Calculated properties

[HSE06] SiO2 on polar 4H-SiC surfaces, C atom (bonded to 1 C at 1.29 Å and 3 Si at 1.95 to 2.04 Å; bonded to the added C; 3.4 Å into the 4H-SiC from the interface at the C face (000-1) of 4H-SiC) at interstitial C (charge +2; 2.3 Å into the 4H-SiC from the interface at the C face (000-1) of 4H-SiC) in a stack (remark: one small model of the interface): ground-state IAO charge of C = -0.60 e